ScTi2Al5 in I4/mmm was studied in DFT (r2SCAN), where its G equals 81 GPa and its elastic modulus equals 193 GPa. Within r2SCAN+rVV10, CdInAsS in R3m is found to have a G of 23 GPa and an elastic modulus of 61 GPa.